Simulation summary

Y6Ga2N (space group Fm-3m) was studied in PBEsol (remark: without LO-TO splitting), where its maximum zone-center phonon frequency (no LO-TO splitting) equals 439 cm^-1.

Within rVV10, monoclinic NbW₂Se₆ (space group Cm) is found to have a N(E) within ~0.2 eV of EF of 0.435 states/eV per atom.

trigonal HfPbSi₂O₈ (space group P3) was studied in HSE06@PBE, where its calculated smallest valence-to-conduction band gap at the same k-point equals 3.588 eV.

Within HSE12s, A15 V₃Sn (-1.5% biaxial strain in the (111) plane, other dimensions held) is found to have a N(E) within ~0.2 eV of EF of 0.809 states/eV per atom, a strain energy of 8.113 meV/atom and an average in-plane stress (tensile positive) of -6.091 GPa.

Within HSE06, CoPt3 (space group P4/nmm) (on the lattice of CoMn3) is found to have a N(E) within ~0.2 eV of EF of 0.610 states/eV per atom and a spin polarization around the Fermi energy of -5.60 %.

trigonal Zr₃TiAs₄ (space group P3m1) was studied in vdW-DF3-opt1, where its calculated band gap equals 0.00 eV.

TiAgB (space group P-3m1) was studied in PBEsol, where its mean atomic volume equals 12.8 Å^3/atom.

Within r²SCAN+D3(BJ), orthorhombic titanium(III) oxide chloride (space group Pmmn) (-0.75% uniaxial strain along [010]) is found to have a maximum first-shell bond length around titanium of 2.077 Å.

Within PBEsol, monoclinic Pd₈AuGe₂ (space group C2/m) is found to have an E_f of -0.34 eV atom⁻¹.

orthorhombic Zr₃Ga₄ (space group Immm) was studied in r2SCAN, where its mean atomic volume equals 18.6 Å^3/atom.

Within r2SCAN, tetragonal NiInSn (space group P4mm) (at 4 GPa) (remark: doubtful) is found to have a N(E) within ~0.2 eV of EF of 0.337 states/eV per atom.

tetragonal Ni₂CuIn (space group P4/mmm) was studied in PET-OMat-S (machine-learned potential), where its E_f equals -0.07 eV atom⁻¹.

monoclinic C₄H₅ClN₂O₄ (space group P2₁/c) (at 4.5 GPa) was studied in r²SCAN+rVV10 (remark: doubtful), where its hole conductivity effective mass (directional harmonic mean) equals 5.592 m0.

Within r2SCAN, trigonal LaYCu₂O₄ (space group P-3m1) is found to have an electron effective mass m* of 0.87 m0.

Within LAK, KSrAs (space group P4/nmm) is found to have a mean atomic volume of 38.4 Å^3/atom.

Within PBEsol, TiRuPtZn (space group F-43m) is found to have an E_f of -0.66 eV atom⁻¹.